Calculated properties

freestanding ($\bar{1}$01)-oriented monoclinic HfO$_2$ (P21/c) thin film with a thickness of 8 cation layers, adsorbate density 3 NH$_3$/35 Å² on each face | r2SCAN+rVV10 (remark: not checked against measurements) | mean d(M–NH$_2$) for surface NH$_2$ bonded to 2 cations: 2.29 Å | avg. NH$_2$ Bader charge (at the surface, bound to 2 cations): -0.64 e | ⟨q$_{Bader}$⟩ of surface NH$_3$ not bound to cations: 0.01 e | average bond length of surface NH$_3$ bonded to 1 metal atom: 2.35 Å | average net charge from Bader analysis of surface NH$_3$ coordinated to 1 metal center: 0.06 e | average metal–oxygen bond distance for surface O bonded to 3 cations: 2.09 Å